We ran BEEF-vdW on $\mathrm{V_{W}}$[0] (site 3 of 3) in W$_{3}$Ta$_{2}$S$_{9}$Se in R3m (45-atom cell, from the pure elements) (remark: doubtful: it includes the strain energy of another functional's geometry) and found that its defect formation enthalpy ΔH$_{f}$ is 5.18 eV. We ran r²SCAN+SOC on $\mathrm{V_{Te}}$[0] (site 3 of 3) in Cu$_{2}$GeTe$_{3}$ (copper germanium telluride) in Cc (36-atom cell, from the pure elements) (remark: doubtful: it includes the strain energy of another functional's geometry) and found that its defect formation enthalpy ΔH$_{f}$ is 1.64 eV. When a neutral Ag vacancy (next to 4 Ag, 5 Hf and 1 Pd) in Hf2PdAg3 in P4mm (24-atom cell, from the pure elements) is calculated with optB88-vdW (remark: doubtful: it includes the strain energy of another functional's geometry), the defect formation enthalpy ΔH$_{f}$ is 1.22 eV. We ran SevenNet-0 (machine-learned potential) on $\mathrm{V_{N}}$[0] (site 6 of 7) in Ga$_{7}$InN$_{7}$As in Pm (32-atom cell, from the pure elements) (remark: doubtful: it relaxed to a cell whose proportions differ from the given one's by over 8%) and found that its defect formation enthalpy ΔH$_{f}$ is 0.67 eV. When $\mathrm{V_{Al}}$[0] in ordered BaGa$_{0.5}$Al$_{0.5}$ in R3m (28-atom cell, from the pure elements) is calculated with optB88-vdW (remark: doubtful: it includes the strain energy of another functional's geometry), the defect formation enthalpy ΔH$_{f}$ is 1.53 eV. We ran DFT-r2SCAN on a neutral Si vacancy in Ba5InSi2 in I4/mcm (32-atom cell, from the pure elements) and found that its defect formation enthalpy ΔH$_{f}$ is 1.49 eV. When $\mathrm{V_{Zn}}$[0] (6-fold site) in ordered Mg$_{0.5}$Zn$_{1.5}$SnO$_{4}$ in Imm2 (28-atom cell, from the pure elements) is calculated with DFT-PBEsol, the defect formation enthalpy ΔH$_{f}$ is 5.37 eV. We ran vdW-DF2 on $\mathrm{Sb_{i}}$[0] in Ba$_{5}$Sb$_{3}$ in P6$_{3}$/mcm (32-atom cell, Sb-rich) (remark: doubtful: it includes the strain energy of another functional's geometry) and found that its defect formation enthalpy ΔH$_{f}$ is -1.53 eV. We ran DFT-PBEsol on a neutral F vacancy in ZrVO4F in C2/m (28-atom cell, from the pure elements) and found that its defect formation enthalpy ΔH$_{f}$ is 3.97 eV. When $\mathrm{Pd_{i}}$[0] in Sn$_{4}$PdPt in P4/mmm (24-atom cell, from the pure elements) is calculated with DFT-PBEsol, the defect formation enthalpy ΔH$_{f}$ is 0.40 eV. We ran r²SCAN+D3(BJ) on $\mathrm{V_{Y}}$[0] in YBaSe$_{2}$F in P4/mmm (30-atom cell, from the pure elements) and found that its defect formation enthalpy ΔH$_{f}$ is 9.79 eV. When $\mathrm{Cr_{Sn}}$[0] in SnPd$_{6}$Cr in P4/mmm (32-atom cell, from the pure elements) is calculated with DFT-r2SCAN, the defect formation enthalpy ΔH$_{f}$ is 1.40 eV. We ran optPBE-vdW on $\mathrm{Bi_{i}}$[0] in BiRu$_{2}$O$_{6}$ in P$\bar{3}$1m (27-atom cell, from the pure elements) (remark: doubtful: it includes the strain energy of another functional's geometry) and found that its defect formation enthalpy ΔH$_{f}$ is 2.06 eV. We ran DFT-r2SCAN on $\mathrm{In_{Rh}}$[0] in InPdRhY in F$\bar{4}$3m (32-atom cell, from the pure elements) and found that its defect formation enthalpy ΔH$_{f}$ is 1.00 eV. When a neutral N interstitial in VCr2AlB4 in Pmmm (32-atom cell, from the pure elements) is calculated with BLYP (remark: doubtful: it includes the strain energy of another functional's geometry), the defect formation enthalpy ΔH$_{f}$ is 1.02 eV. We ran DFT-r2SCAN on a neutral Zr-on-Co antisite (6-fold site) in Zr4Co7Ge6 in Im-3m (34-atom cell, from the pure elements) and found that its defect formation enthalpy ΔH$_{f}$ is 0.87 eV. When a neutral H interstitial in Ti10CuSb5 in C2 (32-atom cell, from the pure elements) is calculated with SevenNet-l3i5 (machine-learned potential), the defect formation enthalpy ΔH$_{f}$ is -0.44 eV. We ran DFT-r2SCAN on $\mathrm{V_{In}}$[0] (6-fold site) in In$_{2}$Au$_{3}$Pt in C2/m (36-atom cell, from the pure elements) (remark: doubtful: it includes the strain energy of another functional's geometry) and found that its defect formation enthalpy ΔH$_{f}$ is 1.27 eV. We ran BEEF-vdW on $\mathrm{V_{Si}}$[0] (next to 2 Ir and 7 Ti) in Ir$_{2}$Ti$_{3}$Si$_{3}$ in Cmcm (48-atom cell, from the pure elements) (remark: doubtful: it includes the strain energy of another functional's geometry) and found that its defect formation enthalpy ΔH$_{f}$ is 3.73 eV. When a neutral Si vacancy (site 5 of 7) in Ti3WGeSi7 in P2 (36-atom cell, from the pure elements) is calculated with DFT-PBEsol, the defect formation enthalpy ΔH$_{f}$ is 2.52 eV. We ran DFT-r2SCAN on a neutral Ag vacancy in AgInBi in F-43m (24-atom cell, from the pure elements) and found that its defect formation enthalpy ΔH$_{f}$ is 0.02 eV. We ran PET-OMat-S (machine-learned potential) on $\mathrm{V_{Ba}}$[0] (8-fold site) in BiBa$_{2}$ in I4/mmm (30-atom cell, Bi-rich) and found that its defect formation enthalpy ΔH$_{f}$ is -0.99 eV. We ran DFT-PBEsol on $\mathrm{Ga_{Hf}}$[0] in Ga$_{9}$Hf$_{2}$Mg in P4/mmm (24-atom cell, from the pure elements) and found that its defect formation enthalpy ΔH$_{f}$ is 1.82 eV. We ran DFT (LDA) on $\mathrm{B_{i}}$[0] in Hf$_{4}$NO in P$\bar{1}$ (36-atom cell, from the pure elements) (remark: doubtful: it includes the strain energy of another functional's geometry) and found that its defect formation enthalpy ΔH$_{f}$ is -0.78 eV. When a neutral As vacancy in Ba2GeNAs in P21/m (40-atom cell, from the pure elements) is calculated with LAK (remark: doubtful: it includes the strain energy of another functional's geometry), the defect formation enthalpy ΔH$_{f}$ is 2.17 eV. When $\mathrm{V_{La}}$[0] in Ag$_{4}$LaMg$_{8}$ in I4/mmm (52-atom cell, from the pure elements) is calculated with DFT-HSE06 (remark: doubtful: it includes the strain energy of another functional's geometry), the defect formation enthalpy ΔH$_{f}$ is 2.44 eV. When $\mathrm{Co_{Rh}}$[0] in CoRhRu in I4mm (27-atom cell, from the pure elements) is calculated with DFT-PBEsol, the defect formation enthalpy ΔH$_{f}$ is 0.28 eV. When a neutral Ni-on-Ti antisite in Ti2WNi in P4/mmm (32-atom cell, from the pure elements) is calculated with PET-OMat-S (machine-learned potential), the defect formation enthalpy ΔH$_{f}$ is 0.83 eV. We ran PET-OMat-S (machine-learned potential) on a neutral Cu vacancy in CuIn2 in I41/acd (24-atom cell, In-rich) and found that its defect formation enthalpy ΔH$_{f}$ is 0.26 eV. We ran OFR2 on $\mathrm{Hf_{i}}$[0] in Nb$_{5}$HfC$_{4}$ in P$\bar{1}$ (30-atom cell, from the pure elements) (remark: doubtful: it includes the strain energy of another functional's geometry) and found that its defect formation enthalpy ΔH$_{f}$ is 4.37 eV. When $\mathrm{V_{S}}$[0] in La$_{3}$Te$_{2}$S in P$\bar{3}$m1 (24-atom cell, from the pure elements) is calculated with DFT-r2SCAN, the defect formation enthalpy ΔH$_{f}$ is 5.24 eV. We ran DFT-HSE06 on $\mathrm{V_{Mg}}$[0] in NiRhMg$_{4}$ in I422 (24-atom cell, from the pure elements) (remark: doubtful: it includes the strain energy of another functional's geometry) and found that its defect formation enthalpy ΔH$_{f}$ is 2.09 eV.